Computed values

When an O atom (bonded to 4 In; 3.85 Å from the defect) at interstitial H (charge +1; as a hydroxyl; nearest metals In at 2.5 Å, In at 2.6 Å, In at 2.7 Å, In at 2.8 Å and In at 3.0 Å) in In2O3 in the amorphous state is calculated with DFT (r2SCAN) (remark: not checked against measurements; a learned potential made the glass; without the cell's charged background, about 0.2 eV higher per unit of positive charge; with the core hole its sign may differ), the initial-state O 1s binding-energy shift (relative to its element's mean in the defect-free film) is 0.51 eV and the initial-state O 1s binding-energy shift (relative to the same atom without the defect) is 0.15 eV.
We ran RPBE//r2SCAN+rVV10 on the reaction I(g) → I(surface) on InP(110) surface carrying 5.4 adsorbed iodine atoms per nm², with no adsorbates beforehand (surface unit cell of 1.47 nm²) (remark: r2SCAN+rVV10 missed its lab check on metals; a rebuilt layer, which a real surface needn't reach) and found that its mean reaction energy (from zero up to this coverage) is -1.86 eV.
We ran LAK ΔSCF on r2SCAN geometries on an added C atom (bonded to 1 N at 1.39 Å and 4 Ti at 2.15 to 2.25 Å; in the electrode's outer plane) at C on O's site (in the electrode's outer plane) in a stack of amorphous Ta2O5 between TiN(001) electrodes with 5.2 more O per nm² (remark: atoms' shifts narrowly missed their lab check; one small model of the interface; includes a wider rearrangement of the stack; atoms move off their sites; the oxide's binding energies are probably too high) and found that its core-level C 1s binding energy (from the Fermi level, calibrated to one measured line) is 283.50 eV.
We ran r2SCAN with HSE06 band edges + a polaron self-interaction correction on Cd on Hf's site in HfSiO4 in I41/amd (remark: a charge may not be stable) and found that its zero phonon line (electron capture at charge -1) is 5.76 eV, its relaxation energy (electron capture at charge -1) is 1.11 eV, its mean phonon energy (electron capture at charge -1) is 73 meV, its lower bound on the Huang Rhys factor (electron capture at charge -1) is 15.3, its classical barrier to nonradiative capture (electron capture at charge -1) is 4.84 eV and its emission width at 300 K (electron capture at charge -1) is 0.71 eV.
We ran PBEsol on HSE06 geometries on a lanthanum–hydrogen defect pair (La(Hf)–H(i)) in polar orthorhombic HfO2 in Pca21 (defect charge -1, electron spin 1/2, point symmetry ~C1) (remark: this charge is never the stable one; the electron may be partly the host's own) and found that its net spin on all the H atoms is 0.46 electrons, its net spin on all the Hf atoms is 0.09 electrons, its net spin on all the La atoms is 0.01 electrons and its net spin on all the O atoms is 0.44 electrons.
We ran RPBE on r2SCAN geometries on vacancy-assisted hafnium migration in Zr in P63/mmc (substitutional on the Zr site, paired with V_Zr) (remark: the same calculation in r2SCAN missed its lab check on differences between solutes) and found that its activation energy of diffusion with equilibrium vacancies is 2.89 eV and its activation energy of diffusion at a fixed vacancy concentration is 0.84 eV.
We ran hybrid DFT (HSE06) on a boron–iron defect pair (B(Si)–Fe(i)) in diamond cubic Si in Fd-3m (overall spin moment 4 μB when the defect charge is +1, 3 μB when it is 0) and found that its transition level above valence band (+1/0) is 0.08 eV and its transition level below conduction band (+1/0) is 1.06 eV.
We ran r2SCAN+rVV10 on magnesium-doped HfO2 in the polar Pca2_1 phase, Mg on 6.25% of cation sites with compensating V_O on 3.12% of O sites (biaxially strained (-2%) (111) film, single Hf30Mg2O62 SQS, coherent polarization reversal by exchange of the polar and nonpolar spacer layers) (remark: this method missed its lab check; real films switch at far lower fields) and found that its intrinsic coercive field from the path's steepest slope (forward) is 10.8 MV/cm and its intrinsic coercive field from the path's steepest slope (backward) is 4.2 MV/cm.
When magnesium- and zirconium-codoped wurtzite AlN, with 16.7% and 16.7% of cation sites occupied, respectively (ε = +1% (biaxial), (0001) film, Al32Mg8Zr8N48 SQS supercell, collective wurtzite-to-wurtzite inversion via the layered-hexagonal geometry) is calculated with r2SCAN+rVV10 (remark: this method missed its lab check; real films switch at far lower fields), the intrinsic coercive field from the path's steepest slope (forward) is 20.0 MV/cm and the intrinsic coercive field from the path's steepest slope (backward) is 19.4 MV/cm.
When a Zn atom (bonded to 4 O at 1.88 to 2.14 Å) in amorphous Ga-Zn oxide (Ga:Zn = 2:1) (defect-free, quenched sample 6) is calculated with DFT (r2SCAN) (remark: such values missed their lab check; a learned potential made the glass; the sign means little, as η is near 1), the quadrupole coupling C_Q of ⁶⁷Zn is -26.8 MHz and the field-gradient asymmetry η is 1.
We ran harmonic transition-state theory on r2SCAN+rVV10//rev-vdW-DF2 on RuF4(ads) → RuF3(ads) + F(ads) on RuAl(110) with mixed Al/Ru termination (remark: the same calculation in rev-vdW-DF2 missed its lab check on barriers; the energy of spin polarization is rev-vdW-DF2's; the slab's lower magnetic state isn't used) and found that its log10 of the forward rate constant in s⁻¹ (200 °C) is 8.4, its log10 of the forward rate constant in s⁻¹ (300 °C) is 9.2 and its log10 of the forward rate constant in s⁻¹ (400 °C) is 9.7.
When a Zn atom (with a share of the trapped electrons; neighbours O at 1.94, 2.05 and 2.06 Å; nearest metal Zn at 2.52 Å; 2.62 Å from the defect) at interstitial H (charge -1; as a hydroxyl; nearest metals Ga at 2.2 Å, Ga at 2.5 Å, Zn at 2.6 Å, Zn at 2.6 Å and Zn at 2.9 Å) in amorphous gallium-zinc oxide (1:5 Ga:Zn) is calculated with LAK on r2SCAN geometries (remark: such values missed their lab check; a learned potential made the glass; it may ionize in a larger cell; metals trap two of the electrons, and in HSE06 such forms are almost never as stable as charge +1), the quadrupole coupling C_Q of ⁶⁷Zn is -13.3 MHz and the field-gradient asymmetry η is 0.54.